Relaxed structures from a DFT study of NiCp2 adsorbed on amorphous Al2O3 with 7.2 OH per nm²

They can include metastable forms and reference structures, such as a clean host or a free molecule. Learned potentials proposed many of the starting structures, and made any amorphous part.

A slab (Al36C10H24NiO61, net moment 2 μB), relaxed in r2SCAN+rVV10 with the first 52 atoms held:
132
Lattice="10.3634 0 0 -0.0736 10.699 0 0 0 33" pbc="T T F"
H 0.559 4.656 5
H 9.607 0.713 5.199
H 5.632 10.403 5.731
O 0.467 5.129 5.829
O 9.748 10.666 5.761
H 9.216 6.821 6.071
O 5.081 10.394 6.52
H 5.85 3.325 6.611
H 1.074 0.032 6.696
O 8.667 6.339 6.703
O 9.895 2.857 6.856
O 7.309 9.059 6.923
O 7.394 1.112 7.008
O 5.21 2.731 7.013
O 2.407 3.369 7.13
Al 9.449 4.684 7.081
Al 1.776 5.05 7.104
O 2.843 6.349 7.106
Al 8.641 10.293 7.097
O 1.708 0.529 7.281
Al 1.059 2.227 7.485
Al 5.694 1.061 7.626
O 7.882 4.029 7.639
O 9.609 8.793 7.656
Al 5.698 9.097 7.78
Al 8.473 2.212 7.85
Al 8.071 7.673 7.858
O 3.776 9.044 8.201
Al 3.864 3.176 8.336
O 0.419 4.942 8.326
O 9.387 0.712 8.424
Al 3.141 7.388 8.432
O 4.031 1.361 8.509
O 6.329 7.542 8.528
Al 2.936 10.63 8.5
O 5.972 10.427 8.972
Al 6.879 4.149 9.114
O 0.801 2.328 9.245
O 5.134 4.168 9.174
Al 10.305 8.272 9.16
O 1.593 7.613 9.329
O 9.011 7.104 9.36
O 7.605 2.534 9.503
O 2.728 4.054 9.619
Al 0.226 0.58 9.739
O 4.096 6.629 9.674
Al 0.954 4.024 9.782
O 1.936 10.629 9.955
O 7.274 5.504 10.122
Al 5.875 6.843 10.183
O 9.971 9.604 10.252
Al 4.009 4.947 10.604
Al 5.888 10.122 10.643
Al 8.896 5.934 10.703
O 10.053 4.54 10.954
Al 8.018 1.816 11.085
Al 1.981 7.266 11.083
O 9.745 1.331 11.208
O 6.369 8.446 11.193
O 4.386 10.525 11.499
O 6.893 0.554 11.572
O 2.475 5.651 11.568
O 5.232 5.971 11.624
O 4.52 3.564 11.747
O 0.253 7.406 11.653
Al 2.548 10.392 11.693
Al 10.089 9.112 11.898
O 2.717 8.532 12.071
O 7.646 3.134 12.172
O 2.303 1.421 12.324
O 8.602 5.909 12.517
O 0.866 10.221 12.54
Al 0.382 1.199 12.715
Al 3.496 2.586 12.803
Al 6.016 3.334 12.757
Al 9.652 4.335 12.81
Al 7.054 8.497 12.876
Al 5.332 0.226 13.048
O 8.805 8.602 12.958
O 0.304 2.905 13.349
Al 2.261 5.355 13.308
Al 5.116 6.142 13.327
O 5.077 1.913 13.468
O 0.538 5.494 13.533
Al 9.941 7.019 13.458
H 1.245 3.246 13.642
O 2.638 3.739 13.778
O 6.481 7.136 13.812
O 6.609 9.984 13.784
O 9.37 0.925 13.915
O 6.032 4.705 13.914
O 3.478 6.576 13.884
O 3.865 10.002 13.905
Al 2.82 8.346 13.95
Al 7.632 5.614 14.101
O 0.952 8.031 14.169
O 8.641 4.114 14.357
Al 8.031 10.644 14.66
Al 9.148 2.492 14.898
O 8.844 6.719 14.945
H 3.833 10.124 14.872
H 0.748 8.452 15.014
O 7.605 1.531 15.411
H 8.571 7.566 15.354
H 2.786 1.811 15.608
H 5.1 3.185 15.727
O 2.959 8.679 15.689
O 8.522 9.39 15.76
H 6.898 1.743 16.028
H 1.236 5.073 16.102
O 10.111 2.416 16.315
H 0.556 2.91 16.446
H 2.745 8.021 16.352
C 3.409 1.936 16.481
C 4.641 2.649 16.544
H 3.692 6.14 16.459
H 8.878 9.642 16.614
C 1.779 5.139 17.036
C 3.061 5.726 17.232
C 3.103 1.466 17.786
Ni 3.188 3.64 17.784
C 5.097 2.608 17.892
H 2.224 0.904 18.059
H 5.984 3.089 18.278
C 1.322 4.656 18.292
H 0.388 4.142 18.465
C 3.388 5.616 18.611
C 4.145 1.88 18.657
H 4.301 5.957 19.074
C 2.316 4.95 19.265
H 4.197 1.69 19.718
H 2.269 4.701 20.313

A slab (Al36C10H24NiO61, net moment 2 μB), relaxed in r2SCAN+rVV10 with the first 52 atoms held:
132
Lattice="10.3634 0 0 -0.0736 10.699 0 0 0 33" pbc="T T F"
H 0.559 4.656 5
H 9.607 0.713 5.199
H 5.632 10.403 5.731
O 0.467 5.129 5.829
O 9.748 10.666 5.761
H 9.216 6.821 6.071
O 5.081 10.394 6.52
H 5.85 3.325 6.611
H 1.074 0.032 6.696
O 8.667 6.339 6.703
O 9.895 2.857 6.856
O 7.309 9.059 6.923
O 7.394 1.112 7.008
O 5.21 2.731 7.013
O 2.407 3.369 7.13
Al 9.449 4.684 7.081
Al 1.776 5.05 7.104
O 2.843 6.349 7.106
Al 8.641 10.293 7.097
O 1.708 0.529 7.281
Al 1.059 2.227 7.485
Al 5.694 1.061 7.626
O 7.882 4.029 7.639
O 9.609 8.793 7.656
Al 5.698 9.097 7.78
Al 8.473 2.212 7.85
Al 8.071 7.673 7.858
O 3.776 9.044 8.201
Al 3.864 3.176 8.336
O 0.419 4.942 8.326
O 9.387 0.712 8.424
Al 3.141 7.388 8.432
O 4.031 1.361 8.509
O 6.329 7.542 8.528
Al 2.936 10.63 8.5
O 5.972 10.427 8.972
Al 6.879 4.149 9.114
O 0.801 2.328 9.245
O 5.134 4.168 9.174
Al 10.305 8.272 9.16
O 1.593 7.613 9.329
O 9.011 7.104 9.36
O 7.605 2.534 9.503
O 2.728 4.054 9.619
Al 0.226 0.58 9.739
O 4.096 6.629 9.674
Al 0.954 4.024 9.782
O 1.936 10.629 9.955
O 7.274 5.504 10.122
Al 5.875 6.843 10.183
O 9.971 9.604 10.252
Al 4.009 4.947 10.604
Al 5.889 10.122 10.642
Al 8.895 5.934 10.703
O 10.053 4.54 10.954
Al 8.018 1.816 11.085
Al 1.982 7.267 11.083
O 9.745 1.331 11.208
O 6.369 8.446 11.194
O 4.387 10.526 11.499
O 6.893 0.554 11.572
O 2.476 5.651 11.568
O 5.232 5.971 11.624
O 4.52 3.564 11.747
O 0.253 7.406 11.654
Al 2.549 10.392 11.693
Al 10.09 9.113 11.898
O 2.718 8.533 12.071
O 7.646 3.134 12.172
O 2.304 1.422 12.324
O 8.603 5.91 12.517
O 0.867 10.222 12.54
Al 0.383 1.2 12.715
Al 3.497 2.586 12.804
Al 6.016 3.336 12.757
Al 9.653 4.336 12.809
Al 7.054 8.499 12.876
Al 5.334 0.227 13.047
O 8.806 8.603 12.958
O 0.305 2.906 13.348
Al 2.262 5.356 13.309
Al 5.117 6.143 13.327
O 5.078 1.914 13.468
O 0.539 5.495 13.534
Al 9.942 7.02 13.458
H 1.245 3.246 13.641
O 2.639 3.74 13.778
O 6.482 7.137 13.812
O 6.611 9.986 13.785
O 9.371 0.926 13.916
O 6.033 4.706 13.913
O 3.479 6.577 13.885
O 3.867 10.003 13.904
Al 2.82 8.347 13.95
Al 7.632 5.615 14.1
O 0.952 8.032 14.169
O 8.642 4.115 14.356
Al 8.032 10.646 14.662
Al 9.15 2.494 14.898
O 8.845 6.72 14.945
H 3.834 10.125 14.871
H 0.748 8.453 15.014
O 7.61 1.532 15.415
H 8.571 7.567 15.354
H 2.804 1.829 15.614
H 5.117 3.205 15.728
O 2.96 8.682 15.688
O 8.524 9.391 15.76
H 6.9 1.747 16.028
H 1.258 5.089 16.105
O 10.118 2.422 16.313
H 0.56 2.923 16.441
H 2.744 8.026 16.352
C 3.429 1.954 16.486
C 4.659 2.668 16.546
H 3.71 6.162 16.469
H 8.878 9.642 16.615
C 1.798 5.156 17.041
C 3.078 5.745 17.239
C 3.126 1.485 17.791
Ni 3.208 3.659 17.789
C 5.118 2.629 17.894
H 2.247 0.921 18.066
H 6.006 3.11 18.277
C 1.34 4.669 18.295
H 0.407 4.153 18.466
C 3.403 5.633 18.619
C 4.169 1.899 18.66
H 4.315 5.976 19.084
C 2.331 4.964 19.27
H 4.223 1.71 19.721
H 2.284 4.713 20.318
